amorphous indium gallium zinc oxide with an atomic ratio of In:Ga:Zn = 4:1:1, O atom (bonded to 4 In; 2.74 Å from the defect) at an O vacancy holding two H (charge +2; as one H on metal and a hydroxyl; the missing O was bonded to 4 In; nearest metals In at 2.1 Å, In at 2.2 Å, In at 2.3 Å, In at 2.7 Å and In at 3.6 Å) | LAK on r2SCAN geometries (remark: such values missed their lab check; a learned potential made the glass; includes a lasting rearrangement of the glass) | C_Q(¹⁷O): -1.23 MHz
Ru_2 cluster on α-cristobalite SiO2(101) with 4.9 Si-CH3 groups per nm², lowest form found, unreacted with the surface | rev-vdW-DF2 (remark: the same calculation in r2SCAN+rVV10 missed its lab check; may include a change of the surface itself; rests on an intact structure that is metastable against reacting with the surface; a cluster changed between flat and heaped in this method; its magnetic state differs between methods; the flat form isn't level) | binding energy per atom relative to isolated adatoms (positive = bound): 1.29 eV | energy to remove one atom from the cluster as an isolated adatom: 2.57 eV | formation energy per atom relative to the bulk metal: 4.96 eV | cluster binding energy per atom with respect to atoms in vacuum (> 0 if bound): 2.20 eV
Pd_3 supported on single-layer h-BN, lowest flat-lying form | r2SCAN+rVV10 | shortest Pd-Pd internuclear distance in the cluster: 2.55 Å | shortest distance to a surface B atom: 2.27 Å | cluster charge by Bader (QTAIM) partitioning: 0.07 e | Hirshfeld net spin population N↑ − N↓ of the cluster: 1.8 Bohr magnetons | cluster–substrate binding energy excluding the relaxation of the detached cluster (positive = bound): 1.28 eV
titanium nitride (space group Fm-3m, #225), in tension along [111], other stresses relaxed | DFT-r2SCAN (remark: past the first instability in r2SCAN) | tensile stress (true) at 47.5% extension: 109.7 GPa
the product complex of the gas-phase reaction Hf(N(CH3)2)3Cp + SiH3OH → Hf(N(CH3)2)2(OSiH3)Cp + HN(CH3)2, singlet; second reactant: a molecular model of a lone silanol, in its smallest model; surface modeled: silica | ωB97X-D3(BJ) | entropy change from the isolated reactants at 298 K and 1 bar: -195.6 J/(mol K) | overall charge on the first reactant's atoms by Hirshfeld (stockholder) partitioning: 0.23 e
amorphous Ta2O5 film surface with an areal OH density of 4.7/nm², reaction O-H* + Ru(EtCp)2 → O-Ru(EtCp)* + EtCpH (Ru(EtCp)2 = bis(ethylcyclopentadienyl)ruthenium) at a full inhibitor layer of acetylacetone (enol) (bound by Hacac + OH* → C5H7O2* + H2O; 3.1 per nm²), 1.27 nm² cell, gas at 10 Pa | transition-state theory on rev-vdW-DF2//r2SCAN+rVV10 (remark: not checked against measurements; crowded by its periodic images; no saddle was found; one patch of a glass that a learned potential made; the products lie above the transition state; the slab has a lower form; with estimated vibrations) | log₁₀ of the net reaction rate per surface site (s⁻¹) at 150 °C, side reactions ignored: -16.2 | log₁₀ of the net reaction rate per surface site (s⁻¹) at 250 °C, side reactions ignored: -13.5 | log₁₀ of the net reaction rate per surface site (s⁻¹) at 350 °C, side reactions ignored: -11.6
sphalerite-structure GaN:(Sr,Ti) with 8.33 at.% Sr and 8.33 at.% Ti relative to all cations, stress-free, one quasi-random Ga40Sr4Ti4N48 cell | r2SCAN+rVV10 | effective CN of N: 3.7 | mean bond length at N sites: 1.955 Å
substitutional nitrogen impurity (N_O) in amorphous In-Ga-Zn-O of composition In:Ga:Zn = 2:2:1, at an O site originally bonded to Ga at 1.86 Å, In at 2.09 Å, In at 2.23 Å | DFT-HSE06 (remark: a learned potential made the glass; not checked against measurements, and a related check on crystals missed; a single hole may be bound too weakly; one site in one model; includes a lasting rearrangement of the glass) | (+1/0) donor level below the conduction band: 1.10 eV | (+1/0) donor level above the valence band: 1.63 eV
unsupported 3-cation-layer Hf0.5Zr0.5O2 (110) slab cleaved from the tetragonal P42/nmc phase, indexed on a 3.6 × 3.6 × 5.2 Å cell, Hf and Zr in alternate planes, bare | r2SCAN+rVV10 (remark: not checked against measurements; the film left that phase as it relaxed, and what it became depends on the search) | mean Bader charge of the cations in cation layer 1, counted inward from the surface and averaged over the two faces: 2.59 e | mean Bader charge of the cations in cation layer 2, counted inward from the surface and averaged over the two faces: 2.64 e
antipolar o-HfO2 (100) film (Pbca, freestanding, 6 cation layers thick), indexed on a 10.0 × 5.2 × 5.0 Å cell, at -1.5% biaxial strain, bare | LDA on r2SCAN+rVV10 geometries (remark: not checked against measurements) | surface energy σ (mean of both faces, relative to the equally strained crystal): 2.4 J/m2 | excess energy over the strain-free bulk monoclinic polymorph (P21/c): 653.9 meV per cation | ΔE_bulk of the parent crystal at the same strain vs. the strain-free m-phase (P21/c): 29.8 meV per cation | magnitude of the vacuum-level offset between the two faces: 0.35 eV
clean copper (111) surface, HfI4 adsorbed on a full inhibitor layer of pyridine (bound by pyridine → C5H4N* + ½ H2; 4.7 per nm²), 1.48 nm² cell, gas at 10 Pa | transition-state theory on rev-vdW-DF2//r2SCAN+rVV10 (remark: not checked against measurements; with estimated vibrations) | log10(equilibrium coverage) of the molecularly adsorbed species at 250 °C, as a fraction of sites and with reactions neglected: -9.4
gas-phase reaction AlH(CH3)F → Al(CH2)F + H2 | transition-state theory on PBE0-D3(BJ) with Lindemann falloff (remark: the same calculation in ωB97M-V missed its lab check on main-group rates; the saddle lies below the separated products) | log10(k/s⁻¹) at 300 °C and 100 Pa N2: -15.3